Calculated properties

With GGA-PBEsol, we obtain for LaGa$_3$ [C2/m] a Debye temperature derived from elastic moduli of 326.2 K.
Calculations on the neutral Al vacancy (VAl) in Y$_2$Sc$_3$AlN$_6$ [C2] (48-site supercell, all Δμ = 0 relative to the elemental phases) with r2SCAN+D3(BJ) yield a formation energy E$_f$ of 7.29 eV.
With GGA-PBEsol, we obtain for Hf$_2$ZrIn$_3$ [Cmmm] a mean atomic volume of 21.0 Å3/atom.
With r2SCAN+SOC, we obtain for the neutral Ba vacancy (VBa) (5-fold site) in Ba$_5$InAl$_5$ [P$\bar{6}$m2] (33-site supercell, all Δμ = 0 relative to the elemental phases) (remark: doubtful: it includes the strain energy of another functional's geometry) a formation energy E$_f$ of 1.93 eV.
With HSE06, we obtain for Cd$_4$Zn$_4$Se$_7$Te [Pm] a unit-cell edge length a of 7.309 Å, a b-axis length of 4.225 Å and a length of lattice vector c of 14.07 Å.
With LDA, we obtain for TiCoNi$_4$Al$_4$ [P1] a N(E) within ~0.4 eV of E$_F$ of 0.569 states/eV per atom.
With HSE06, we obtain for the (110) surface plane of Ti$_4$AuZn [P4/mmm] (d$_{slab}$ = 4.2 Å) an E$_{vac}$ − E$_F$ of 4.12 eV.
Calculations on tricopper silicide [Pm$\bar{3}$m] with WC yield a calculated band gap of 0.00 eV.
Calculations on a neutral H interstitial defect (H$_\text{i}$) in HfSnGe$_2$O$_8$ [Imm2] (36-site supercell, all Δμ = 0 relative to the elemental phases) with GGA-PBEsol yield a formation energy E$_f$ of 0.73 eV.
With TM, we obtain for Re substituting for Pb in tetragonal PbTiO3 [P4mm] (1 in 8) a net spin magnetization integrated over the cell of 3 Bohr magnetons and a max. atomic spin moment m$_s$ of 2.055 Bohr magnetons.
With r²SCAN, we obtain for a neutral Ca-on-Si antisite (4-fold site) in Ca2Pt4CuSi3 [P-4m2] (30-atom cell) an avg. 1NN radial relaxation around the defect (+ outward, − inward) of 0.281 Å and a greatest distance moved by any host atom of 0.284 Å.
With HSE06, we obtain for the (11$\bar{2}$0) surface plane of calcium nitride [P$\bar{3}$m1] (d$_{slab}$ = 9.6 Å) a surface energy per unit area of 1.03 J m-2.
With MACE-MPA-0 (machine-learned potential), we obtain for the (100) surface plane of YPt$_2$Cu$_2$ [I4/mmm] (d$_{slab}$ = 3.7 Å) a surface energy per unit area of 1.19 J m-2.
Calculations on the (001) surface plane of cotunnite-type manganese difluoride [Pnma] (d$_{slab}$ = 10.3 Å) with GGA-PBEsol (remark: not the ground state; doubtful: the cells may differ in a second way, such as a distortion that only some of them made, so their differences needn't come from the stated change) yield a surface energy per unit area of 0.18 J m-2.
With EAM (force field), we obtain for Ni$_7$PdPt$_8$ [Fmmm] (dopants on nearby sites) a pair interaction energy (negative = attractive) of -0.100 eV.
With r²SCAN, we obtain for CoNiCu [P4mm] a C13 of 145.0 GPa, a C33 of 258.3 GPa, a C44 of 118.2 GPa, a max. atomic spin moment m$_s$ of 1.976 Bohr magnetons, a Voigt-Reuss-Hill Poisson ratio ν$_{VRH}$ of 0.381 and a longitudinal sound velocity v$_l$ (polycrystalline) of 5.301 km s⁻¹.